First-principles data

crystal & space group & system & functional & result \\
\hline
tetragonal sodium cobalt diphosphate & - & - & r²SCAN & maximum magnetic moment on an individual atom 2.46 μB; μ_0M_s 0.00 T; magnetic energy difference ΔE = E$_{other}$ − E$_{FM}$ (lowest-energy other order) -9 meV per magnetic atom \\
orthorhombic NaPdAs & #63 & - & r²SCAN & volume 19.3 Å³/atom \\
monoclinic Ac$_2$CuTcO$_6$ & #14 & transition: Néel & r2SCAN linear response, Monte Carlo & T_N (linear response) 294 K \\
cesium silver rhodium iodide (Cs2AgRhI6) & Fm-3m, No. 225 & - & r²SCAN & D$_{calc}$ 5.43 g/cm³; decomposition energy (negative if stable) 55 meV per atom; cohesive energy (E$_{coh}$) 2.60 eV atom⁻¹ \\
cubic Ra$_2$BaUO$_6$ & #225 & - & r²SCAN & ΔH$_f$ -3.15 eV atom⁻¹ \\
rhombohedral MnV$_4$O$_5$ & #166 & - & r2SCAN+U & ΔH$_f$ -2.09 eV atom⁻¹ \\
TlOCl & Pmmn & - & vdW-DF3-opt2 & D$_{calc}$ 6.66 g/cm³; decomposition energy (negative if stable) 4 meV per atom \\
cubic TiNi$_4$Zn$_3$ & #229 & - & PBE & bulk modulus 150 GPa \\